compound, space group, theory, result
Sr2MnO4, I4/mmm, r2SCAN+U, average Bader charge of Sr 1.59 e; average Bader charge of Mn 2.00 e; average Bader charge of O -1.29 e
Sr2CoGa6, C2/m, r2SCAN, cell volume per atom 21.3 Å³ per atom
cubic WTeS, F-43m, HSE06, calculated band gap 0.00 eV
monoclinic Bi4Pt2Ba3, C2/m, r2SCAN+rVV10, elastic stiffness constant C44 8.6 GPa; elastic stiffness constant C55 24.2 GPa; elastic stiffness constant C66 22.6 GPa; elastic stiffness constant C15 -4.0 GPa; elastic stiffness constant C25 -18.1 GPa; elastic stiffness constant C35 -16.1 GPa
orthorhombic AuPtYCa, Amm2, r2SCAN, DOS at EF with SOC 0.65 per eV per atom
V2Ni9Ag, P4/mmm, r2SCAN, unscreened Drude plasma energy 2.54 eV; lowest of the three principal unscreened plasma energies 1.52 eV; energy of the lowest plasmon mode 10.71 eV; localized surface plasmon resonance quality factor −ε1/ε2 at 633 nm 0.28; solar absorptance αs (opaque) 30 %; T_vis of a 10 nm film 10 %
rhombohedral NpLa3K4Te8, R-3m, r2SCAN+rVV10, average Bader charge of K 0.80 e; average Bader charge of La 1.76 e; average Bader charge of Np 1.70 e; average Bader charge of Te -1.27 e
trigonal ordered Hg0.5Cd0.5Te, P3m1, r2SCAN+rVV10, average Bader volume of Hg 29.7 Å^3; average Bader volume of Cd 24.6 Å^3; average Bader volume of Te 42.1 Å^3
Cu3Ag2Au3, Immm, r2SCAN, imaginary dielectric function ε2 (interband only) at 0.5 eV 55; imaginary dielectric function ε2 (interband only) at 0.75 eV 42; imaginary dielectric function ε2 (interband only) at 1 eV 14; imaginary dielectric function ε2 (interband only) at 1.25 eV 6.2; imaginary dielectric function ε2 (interband only) at 1.5 eV 3.4; imaginary dielectric function ε2 (interband only) at 2 eV 5.7
tetragonal AgRuZrSc, P4mm, r2SCAN, reflectivity for light of wavelength 450 nm 45 %; reflectivity for light of wavelength 550 nm 47 %; reflectivity for light of wavelength 633 nm 49 %; reflectivity for light of wavelength 650 nm 50 %
Y4Ni2In5, P2/m, r2SCAN, "abs. cross section per particle volume (small sphere in water, 400–700 nm) 19 μm²/μm³; abs. cross section per particle volume (small sphere in water, 700–1350 nm) 5.4 μm²/μm³"
orthorhombic CuCs2P, Cmcm, r2SCAN+rVV10, K0 22 GPa